First-principles data

HSE06 gives the Cr_In defect in In2AlAs3 (space group I-4m2) an acceptor level (0/-) above Ev of 0.67 eV and an acceptor level (0/-) below Ec of 0.45 eV.

r2SCAN with HSE06 band edges gives Al on Mg's site in Mg2SiO4 (space group Cmc21) (site 4a at 0 0.36 0.17, in the growth that favours it most) (remark: further charges may be stable) a defect formation energy at the valence band maximum (q = +1) of -3.50 eV and a defect formation energy at the valence band maximum (q = -1) of 8.25 eV.

DD-RSH-CAM predicts that the V_S defect in SrLaAuSe2S (space group Cmcm) (remark: further charges may be stable) has a transition level (2+/0) above Ev of 0.66 eV, a transition level (2+/0) below Ec of 1.68 eV, a transition level (0/2-) above Ev of 2.20 eV and a transition level (0/2-) below Ec of 0.14 eV.

r2SCAN + SOC gives FeCo2Ni (space group Cmme) a Fe orbital moment for magnetization along the c axis of 0.054 μB, a μ_orb of Fe (spins ∥ b) of 0.052 μB and a μ_orb of Ni (spins ∥ b) of 0.045 μB.

r2SCAN+rVV10 gives K3SnIrCl8 (space group Pmn2_1) a Vzz(Ir) of -1.51 ×10²¹ V/m², an asymmetry parameter of the electric field gradient at Ir of 0.67, a modulus of the iridium nuclear quadrupole coupling e²Qq/h of 29.8 MHz and a highest nuclear quadrupole resonance frequency of iridium of 16.0 MHz.

r2SCAN + SOC gives electrons in TaS5 (space group P21/m) (remark: The undoped crystal's own electrons and holes change the coefficient by 10 μV/K or more up to 10²¹ per cm³ at 300 K, up to 10²¹ at 600 K and up to 10²¹ at 900 K, and the second set's often at heavier doping and lower temperature too. Those values hang on the overlap, and on giving electrons and holes the same relaxation time. r2SCAN can close a real gap. HSE06 gives these bands no gap) a thermopower S with 1e+21 carriers/cm³ at 600 K of -6 μV/K.

r2SCAN + SOC gives MnRuIr2 (space group P4/mmm) an anisotropy energy E_ani of -2.7 meV per magnetic atom.

r2SCAN gives HfPd6Au2 (space group P4_2/mnm) a modulus of the gold nuclear quadrupole coupling e²Qq/h of 138 MHz and a highest nuclear quadrupole resonance frequency of gold of 69.0 MHz.

r2SCAN gives As14Te27Se59 glass a dielectric constant κ (static) of 15.497.

r2SCAN with HSE06 band edges predicts that a native vanadium interstitial in beta-AgVO3 (space group Cm) has a transition level (5+/4+) above Ev of 0.84 eV and a transition level (4+/3+) above Ev of 0.96 eV.

r2SCAN + SOC predicts that Ir2CoGa (space group P4/mmm) has an Ir orbital moment for magnetization along the c axis of 0.045 μB, a Co orbital moment for magnetization along the c axis of 0.064 μB and an Ir orbital moment for magnetization along [110] of 0.042 μB.

r2SCAN + SOC predicts that Cs3PbMn2Br9 (space group P-3m1) has a Mn orbital moment for magnetization along the c axis of 0.014 μB and an orbital moment μL of Mn for spins parallel to the a axis of 0.014 μB.

r2SCAN+rVV10 predicts that Rb2SnSbH (space group P2_1/m) (at a temperature of 300 K) has a four-phonon percentage of the total scattering rate of heat-carrying phonons of 18.

r2SCAN+rVV10 predicts that the pyrite-type PdSb2(111)/fcc Ni(111) interface (remark: the work of separation and contact potential missed their lab checks) has a contact potential difference Φ(PdSb2) − Φ(Ni) of -0.35 eV.

r2SCAN gives the 197Au Mössbauer spectrum of Fe2Pd9Au (space group P4/mmm) a quadrupole splitting ΔEQ of Au of 0.34 mm/s, a Vzz(Au) of 3.18 ×10²¹ V/m² and an asymmetry parameter of the electric field gradient at Au of 0.00.

r2SCAN + SOC predicts that mobile holes (h⁺) in Ba2SrTe3 (space group P-3m1) has a (PF/τ)_max (600 K) of 17 ×10¹⁰ W/(m K² s) and a (PF/τ)_max (900 K) of 29 ×10¹⁰ W/(m K² s).

r2SCAN predicts that MgTaNbO6 (space group P2_12_12) has a one-dimensional r.m.s. amplitude of vibration of magnesium atoms at 298 K of 0.074 Å, a one-dimensional r.m.s. amplitude of vibration of tantalum atoms at 298 K of 0.057 Å, a one-dimensional r.m.s. amplitude of vibration of niobium atoms at 298 K of 0.058 Å and a one-dimensional r.m.s. amplitude of vibration of oxygen atoms at 298 K of 0.074 Å.

r2SCAN + SOC predicts that Y2CrIr3 (space group R-3m) has a Cr orbital moment for magnetization along the c axis of -0.023 μB and an orbital moment μL of Y for spins parallel to the a axis of -0.014 μB.

r2SCAN with HSE06 band edges predicts that the Zr_i defect in BaZrO3 (space group I4/mcm) has an acceptor level (0/-) below Ec of 0.39 eV and a double acceptor level (-/2-) below Ec of 0.34 eV.

r2SCAN + SOC gives ZrMnAl2 (space group Cmcm) a μ_orb of Zr (spins ∥ b) of -0.009 μB, a μ_orb of Mn (spins ∥ b) of 0.018 μB, an orbital moment μL of Zr for spins parallel to the a axis of -0.018 μB and an orbital moment μL of Mn for spins parallel to the a axis of 0.021 μB.

GW (G0W0 from r2SCAN) predicts that Cu2ZnSnSeS3 (space group P1) has a computed VBM–CBM gap of 1.02 eV.

r2SCAN gives the V_C^{0} defect in SiC (space group P6_3mc) (2b position, (x, y, z) = (1/3, 2/3, 0.36), C-rich chemical potential) a total magnetic moment change ΔM of 0.0 μB.

r2SCAN predicts that CaCu2As2 (space group I4/mmm) has a fraction of daylight transmitted by a 10-nm-thick film of 41 %.

r2SCAN gives Y5AgAu2 (space group I4/mcm) a Vzz(Au) of 21.4 ×10²¹ V/m², an asymmetry parameter of the electric field gradient at Au of 0.41, a modulus of the gold nuclear quadrupole coupling e²Qq/h of 284 MHz and a highest nuclear quadrupole resonance frequency of gold of 146 MHz.

r2SCAN with HSE06 band edges gives O on N's site in LaCuHf2N4 (space group Cmcm) (site 4c at 0 0.44 0.25, in equilibrium with the phases into which the crystal would decompose) (remark: further charges may be stable) an E_form (EF at midgap) of 0.88 eV.

r2SCAN+rVV10 gives the tetragonal Bi2O2Te(103)/rhombohedral RbPrSe2(10-11) interface an interface dipole barrier of 0.98 eV.

r2SCAN gives CsEu2F7 (space group C2/m) a magnetic polarization J of 0.75 T.

r2SCAN+rVV10 shifted to the HSE06 gap gives Cs2PtO2 (space group I4/mmm) a direct absorption onset at α = 10 μm⁻¹ of 3.00 eV.

r2SCAN with HSE06 band edges gives the Mg_Sc defect in LiScO2 (space group I4_1/amd) (growth conditions giving the lowest defect formation energy) (remark: further charges may be stable) an E_form (EF at midgap) of -0.54 eV.

r2SCAN + SOC gives K2CdPb (space group Cmcm) (remark: The undoped crystal's own electrons and holes change the coefficient by 10 μV/K or more up to 10¹⁸ per cm³ at 300 K, up to 10¹⁹ at 600 K and up to 10²⁰ at 900 K, and the second set's often at heavier doping and lower temperature too. Those values hang on the gap, and on giving electrons and holes the same relaxation time. r2SCAN usually makes a gap too narrow. HSE06 gives these bands a gap of 0.36 eV) an undoped conductivity σ along lattice vector c divided by scattering time τ at room temperature of 0.067 ×10¹⁸ per Ω m s.

r2SCAN+U predicts that MoOF2 (space group I4/m) has an average Mo Bader charge of 2.50 e, an average O Bader charge of -1.04 e and an average F Bader charge of -0.73 e.

r2SCAN gives CoRhIrPt (space group P4mm) a Vzz(Co) of -2.30 ×10²¹ V/m², a modulus of the cobalt nuclear quadrupole coupling e²Qq/h of 23.4 MHz, a highest nuclear quadrupole resonance frequency of cobalt of 5.02 MHz, a Vzz(Ir) of 3.16 ×10²¹ V/m² and an asymmetry parameter of the electric field gradient at Ir of 0.00.